Simulation summary

formula; symmetry; system; theory; remark; result
copper dialuminide; I4/mcm, No. 140; migration of the chlorine interstitial, fastest direction: [001], at 1 bar HCl and 1 bar H2, dilute limit, compound formation neglected; PBEsol + harmonic transition-state theory on rescaled r2SCAN geometries and vibrations; not checked against measurements; "log10 permeability in atoms/(m·s) at 100 °C -22.5; log10 permeability in atoms/(m·s) at 400 °C -4.8; log10 permeability in atoms/(m·s) at 800 °C 3.5"
boron nitride; F-43m, No. 216; La_{B}; G0W0@r2SCAN + r2SCAN relaxation energies; "not converged with the cell's size; less sure for a partly filled d or f shell; an unsure finite-size correction; the host's gap may be too narrow; not checked against measurements"; ε(+2/+1) − Ev 0.73 eV
HBr on a suspended single layer of WS2; -; non-dissociative adsorption, θ = 0.72 nm⁻²; r2SCAN+rVV10; -; "q_ads (Bader, net) -0.02 e; vacuum energy level shift on adsorption 0.22 eV"
reactant complex of the gas-phase ligand exchange Ru(EtCp)(dmpd) + AlH3 → RuH(dmpd) + AlH2(EtCp); -; "singlet; dmpd: 2,4-dimethylpentadienyl"; ωB97X-D3(BJ); -; "Ru–C distance (bond broken in the reaction) 2.18 Å; Ru-C MBO (bond broken on reaction) 2.35; Al–H distance (bond broken in the reaction) 1.61 Å; Al-H MBO (bond broken on reaction) 0.92; r(Ru–H) for the bond made in the reaction 3.44 Å; bond order (Mayer) of the Ru–H bond formed on going from reactants to products 0.04"
pair of bare Co(0001) and, as its reference, amorphous SiO2 with 4.1 OH/nm²; -; "initial uptake of tricarbonyl(trimethylenemethane)ruthenium after the inhibitor aniline (100 Pa; a full layer wherever it stays), precursor gas at 10 Pa"; transition-state theory on r2SCAN+rVV10 (no better than guessing on published processes); "this method missed its lab check on sticking probabilities; first steps on ideal surfaces, not a film's selectivity; one patch of a glass that a learned potential made; the reference surface relaxed to a lower form; the slab has a lower form; this approach missed its lab check on selectivity; uptake on Co(0001) is rough"; log10 of the Co(0001)/SiO2 uptake rate ratio at 150 °C 0.2
3C-SiC (F-43m) with Al on 6.25% of the Si sites (3.0×10²¹ cm⁻³); -; periodic array of neutral dopants, at the undoped r2SCAN lattice; DFT-r2SCAN; not checked against measurements; SOC-induced change in E_VBM − EF (undoped host, rigid-band approximation, same hole concentration) 0.005 eV
bare RuAl(110); -; "surface Ru atom (bonded to 6 Al and 4 Ru, and to Cl of the adsorbate; 0.2 Å above the adsorbate-free surface's top heavy atom; one of 4 alike) beside intact adsorbed MoCl5, coverage 1.00 per nm²"; r2SCAN+rVV10; at best metastable, as a reacted form is lower; "shortest Ru-Al bond distance 2.55 Å; max. Ru-Al bond distance 2.71 Å; shortest Ru–Ru bond length 2.99 Å; Ru-Ru bond length (max) 3.12 Å; Ru–Cl bond length to the adsorbate 2.37 Å"
non-crystalline SiO2 with 4.1 surface OH groups per square nanometer; -; Si2H6 adsorbed, 1.45 nm² slab cell, gas phase at 10 Pa; transition-state theory on r2SCAN+rVV10; "not checked against measurements; one patch of a glass that a learned potential made; the slab has a lower form"; log10 of the equilibrium fractional coverage of the molecular (non-dissociated) precursor state at 250 °C, ignoring its reactions -7.1
lone Ru adatom on the Au-alloyed W(110) surface, with Au in 25% of top-layer sites; -; -; transition-state theory on PBEsol with r2SCAN+rVV10's prefactor; "not checked against measurements; the adatom is metastable, as it's lower once it enters or rearranges the surface; the added element's arrangement is assumed; the prefactor is assumed, and may be tenfold off"; "per-path rate constant for adatom exchange with a surface atom at 25 °C 0.0019 s⁻¹; per-path rate constant for adatom exchange with a surface atom at 100 °C 2.2 s⁻¹; per-path rate constant for adatom exchange with a surface atom at 250 °C 6500 s⁻¹; per-path rate constant for adatom exchange with a surface atom at 400 °C 560000 s⁻¹"
sphalerite-structure Al0.67Sc0.33N substituted with oxygen on 12.5% of the anion sites and compensating metal vacancies on 4.17% of the cation sites; -; stress-free, Al30Sc16N42O6 SQS supercell, one configuration; HSE06 on r2SCAN+rVV10 geometries; this method missed its lab check; calculated E_gap (counting any defect levels) 3.53 eV
bare AlN(10-10) following fluorine adsorption, 6.5 × 10¹⁴ cm⁻² F added; -; reaction 1/2 F2(g) → F(surface), 0.93 nm² surface cell; r2SCAN+rVV10; "not checked against measurements; a rebuilt layer, which a real surface needn't reach"; "mean differential reaction energy over the range from zero to this coverage -4.41 eV; mean reaction energy between 4.3 nm⁻² and this coverage -4.70 eV"
gas-phase dissociative ionization e⁻ + Zr(NEtMe) → Zr⁺ + NEtMe + 2 e⁻; -; -; r2SCAN-D4//ωB97X-D3(BJ); "not checked against measurements; a ground state's spin is unsure; an atom's spin-orbit lowering may be too small"; thermodynamic threshold energy at 0 K 9.74 eV
gas-phase reaction NH3 + cyclo[OSiH2OSiH2] → NH2SiH2OSiH2OH; -; "second reactant: a molecular model of a siloxane ring of two Si; surface modeled: silica"; ωB97X-D3(BJ); -; "entropy change from separated reactants to the transition state on the singlet potential energy surface at 298 K and 1 bar -138.0 J/(mol K); ΔZPVE from the separated reactants to the singlet TS 8.7 kJ mol⁻¹"
adsorbed BN(C(CH3)(NCH3))(CH3) on the (10-11) surface of ruthenium; -; -; r2SCAN+rVV10//rev-vdW-DF2; the same calculation in rev-vdW-DF2 missed its lab check; formation energy with BH3(g), NH3(g), CH4(g) and H2(g) as reference species 0.15 eV
titanium replacing one aluminum atom in the outermost layer of the (110) surface of IrAl terminated by aluminum and iridium; -; -; BEEF-vdW on rescaled rev-vdW-DF2 geometries; the same calculation in rev-vdW-DF2 missed its lab check on pure metals; "formation energy of substitutional Ti on the Al site (referenced to the elemental solids) 0.08 eV; segregation energy relative to the equivalent site 4.4 Å below the surface (negative if this site is favored) 0.03 eV"
magnesium monoxide; Fm-3m, No. 225; Ga_{Mg}, charge state +1, free-carrier scattering neglected, defect concentration 1 × 10²⁰ cm⁻³; PBEsol (partly with r2SCAN force constants) + T-matrix and Boltzmann transport; "the same calculation in r2SCAN missed its lab check on dopants that give free carriers; the defect's scattering is probably a little low"; "avg. phonon-defect relaxation rate 1/τ_def (f = 2 THz) 0.41 ns⁻¹; avg. phonon-defect relaxation rate 1/τ_def (f = 3 THz) 2.8 ns⁻¹; avg. phonon-defect relaxation rate 1/τ_def (f = 4 THz) 17 ns⁻¹; avg. phonon-defect relaxation rate 1/τ_def (f = 6 THz) 160 ns⁻¹; avg. phonon-defect relaxation rate 1/τ_def (f = 8 THz) 56 ns⁻¹; avg. phonon-defect relaxation rate 1/τ_def (f = 12 THz) 76 ns⁻¹"